Mg3MoO6 [R-3] by r²SCAN → axial strain ε<sub>a</sub> (%) at a volume strain of 1% 0.30, percentage change in lattice constant c for a volume change of 1% 0.41
HgP2 [R3m] by r2SCAN+rVV10 → axial strain ε<sub>a</sub> (%) at a volume strain of 1% 0.14, percentage change in lattice constant c for a volume change of 1% 0.71
orthorhombic Cu<sub>3</sub>Si [Pmmn, No. 59] by r²SCAN → axial strain ε<sub>a</sub> (%) at a volume strain of 1% 0.26, percent change in lattice parameter b per 1% change in volume 0.36, percentage change in lattice constant c for a volume change of 1% 0.38
hexagonal LaNiSb [P6<sub>3</sub>/mmc, No. 194] by r²SCAN → axial strain ε<sub>a</sub> (%) at a volume strain of 1% 0.24, percentage change in lattice constant c for a volume change of 1% 0.53
tetragonal AuMn<sub>2</sub> [I4/mmm, No. 139] by r²SCAN → axial strain ε<sub>a</sub> (%) at a volume strain of 1% 0.37, percentage change in lattice constant c for a volume change of 1% 0.27
ZrSe3 [P21/m] by r2SCAN+rVV10 → axial strain ε<sub>a</sub> (%) at a volume strain of 1% 0.26, percent change in lattice parameter b per 1% change in volume 0.15, percentage change in lattice constant c for a volume change of 1% 0.60
beta-YAl3 [R-3m] by r²SCAN → axial strain ε<sub>a</sub> (%) at a volume strain of 1% 0.40, percentage change in lattice constant c for a volume change of 1% 0.21
ErCoC2 [Amm2] by r²SCAN → axial strain ε<sub>a</sub> (%) at a volume strain of 1% 0.57, percent change in lattice parameter b per 1% change in volume 0.20, percentage change in lattice constant c for a volume change of 1% 0.23
γ-AlTi [P4/mmm, No. 123] by r²SCAN → axial strain ε<sub>a</sub> (%) at a volume strain of 1% 0.31, percentage change in lattice constant c for a volume change of 1% 0.38
orthorhombic O<sub>10</sub>Ru<sub>3</sub>Sr<sub>4</sub> [Cmce, No. 64] by r²SCAN (remark: In frozen waves, with the same functional and other k-points, the mode nearest to the one at 446 cm⁻¹ lies at 422, so that frequency is doubtful) → axial strain ε<sub>a</sub> (%) at a volume strain of 1% 0.33, percent change in lattice parameter b per 1% change in volume 0.33, percentage change in lattice constant c for a volume change of 1% 0.33
trigonal ordered CuIn<sub>0.5</sub>Ga<sub>0.5</sub>O<sub>2</sub> [P-3m1, No. 164] by r²SCAN → axial strain ε<sub>a</sub> (%) at a volume strain of 1% 0.45, percentage change in lattice constant c for a volume change of 1% 0.10
rhombohedral InScSe<sub>2</sub> [R-3m, No. 166] by r2SCAN+rVV10 → axial strain ε<sub>a</sub> (%) at a volume strain of 1% 0.35, percentage change in lattice constant c for a volume change of 1% 0.30
rhombohedral ordered Sn<sub>0.75</sub>Ge<sub>0.25</sub>Te [R3m, No. 160] by r2SCAN+rVV10 → axial strain ε<sub>a</sub> (%) at a volume strain of 1% 0.22, percentage change in lattice constant c for a volume change of 1% 0.56
tetragonal ordered CdTe<sub>0.5</sub>S<sub>0.5</sub> [I-42d, No. 122] by r2SCAN+rVV10 → axial strain ε<sub>a</sub> (%) at a volume strain of 1% 0.34, percentage change in lattice constant c for a volume change of 1% 0.32
orthorhombic La<sub>3</sub>Ru [Pnma, No. 62] by r²SCAN → axial strain ε<sub>a</sub> (%) at a volume strain of 1% 0.26, percent change in lattice parameter b per 1% change in volume 0.34, percentage change in lattice constant c for a volume change of 1% 0.39
hexagonal Ba<sub>4</sub>Nb<sub>3</sub>O<sub>12</sub> [P6<sub>3</sub>mc, No. 186] by r²SCAN → axial strain ε<sub>a</sub> (%) at a volume strain of 1% 0.28, percentage change in lattice constant c for a volume change of 1% 0.43
monoclinic ordered Ga<sub>0.25</sub>Al<sub>0.75</sub>N [Cm, No. 8] by r²SCAN → axial strain ε<sub>a</sub> (%) at a volume strain of 1% 0.35, percent change in lattice parameter b per 1% change in volume 0.33, percentage change in lattice constant c for a volume change of 1% 0.32
tetragonal N<sub>2</sub>SrTi [P4/nmm, No. 129] by r²SCAN → axial strain ε<sub>a</sub> (%) at a volume strain of 1% 0.26, percentage change in lattice constant c for a volume change of 1% 0.47
trigonal Ga<sub>6</sub>NTi<sub>10</sub> [P-31m, No. 162] by r²SCAN → axial strain ε<sub>a</sub> (%) at a volume strain of 1% 0.29, percentage change in lattice constant c for a volume change of 1% 0.42
hexagonal FMn<sub>3</sub>O<sub>12</sub>Sr<sub>5</sub> [P6<sub>3</sub>/m, No. 176] by r2SCAN+U → axial strain ε<sub>a</sub> (%) at a volume strain of 1% 0.37, percentage change in lattice constant c for a volume change of 1% 0.27
chalcopyrite As<sub>2</sub>CdSi [I-42d, No. 122] by r²SCAN → axial strain ε<sub>a</sub> (%) at a volume strain of 1% 0.30, percentage change in lattice constant c for a volume change of 1% 0.40
tetragonal CoNiSi<sub>4</sub> [P4/mmm, No. 123] by r²SCAN → axial strain ε<sub>a</sub> (%) at a volume strain of 1% 0.33, percentage change in lattice constant c for a volume change of 1% 0.33
orthorhombic CaSn<sub>2</sub>Te<sub>3</sub> [Immm, No. 71] by r2SCAN+rVV10 → axial strain ε<sub>a</sub> (%) at a volume strain of 1% 0.34, percent change in lattice parameter b per 1% change in volume 0.33, percentage change in lattice constant c for a volume change of 1% 0.32
hexagonal Co<sub>3</sub>W [P-6m2, No. 187] by r²SCAN → axial strain ε<sub>a</sub> (%) at a volume strain of 1% 0.32, percentage change in lattice constant c for a volume change of 1% 0.36
rhombohedral La<sub>3</sub>MoO<sub>6</sub> [R-3, No. 148] by r2SCAN+U → axial strain ε<sub>a</sub> (%) at a volume strain of 1% 0.08, percentage change in lattice constant c for a volume change of 1% 0.85
hexagonal FeInLa<sub>3</sub>S<sub>7</sub> [P6<sub>3</sub>, No. 173] by r²SCAN → axial strain ε<sub>a</sub> (%) at a volume strain of 1% 0.27, percentage change in lattice constant c for a volume change of 1% 0.45
orthorhombic Cu<sub>2</sub>HgS<sub>2</sub>Se<sub>2</sub>Si [Fmm2, No. 42] by r²SCAN → axial strain ε<sub>a</sub> (%) at a volume strain of 1% 0.36, percent change in lattice parameter b per 1% change in volume 0.27, percentage change in lattice constant c for a volume change of 1% 0.37
hexagonal Ni<sub>5</sub>Sc [P6/mmm, No. 191] by r²SCAN → axial strain ε<sub>a</sub> (%) at a volume strain of 1% 0.36, percentage change in lattice constant c for a volume change of 1% 0.29
orthorhombic BNi<sub>3</sub> [Cmcm, No. 63] by r²SCAN → axial strain ε<sub>a</sub> (%) at a volume strain of 1% 0.42, percent change in lattice parameter b per 1% change in volume 0.22, percentage change in lattice constant c for a volume change of 1% 0.35
NdZnPO [R-3m] by r²SCAN → axial strain ε<sub>a</sub> (%) at a volume strain of 1% 0.31, percentage change in lattice constant c for a volume change of 1% 0.38
tetragonal AlGaMnSe<sub>4</sub> [I-4, No. 82] by r2SCAN+rVV10 → axial strain ε<sub>a</sub> (%) at a volume strain of 1% 0.37, percentage change in lattice constant c for a volume change of 1% 0.25
SrCuAs [P63/mmc] by r²SCAN → axial strain ε<sub>a</sub> (%) at a volume strain of 1% 0.25, percentage change in lattice constant c for a volume change of 1% 0.49